formula; system; theory; remark; ¹⁷O QCC (C_Q) [MHz]; quadrupole asymmetry parameter η
non-crystalline InGaZnO4; "O atom (bonded to 3 Ga; 2.96 Å from the defect) at interstitial H (charge +1; as a hydroxyl; nearest metals Ga at 2.4 Å, Ga at 2.5 Å, Zn at 2.7 Å, Ga at 3.0 Å and Ga at 3.1 Å)"; r2SCAN meta-GGA; "such values missed their lab check; a learned potential made the glass"; 4.65; 0.54